| Crystal | Case | Method | Remark | E_B(C 1s) (adsorbate-free surface E_vac = 0, calibrated to one experimental line) [eV] |
|---|---|---|---|---|
| fluorinated monoclinic HfO2(-111), with 18.3 F per nm² | C atom (bonded to 3 H and C; 1.4 Å above the adsorbate-free surface's top heavy atom) of intact adsorbed ZnEt2, coverage 0.76 per nm² | r2SCAN ΔSCF on r2SCAN+rVV10 geometries | its lab check passed, but had no case like this; the surface is metastable, as it has a lower form; a bond of the surface opens | 290.28 |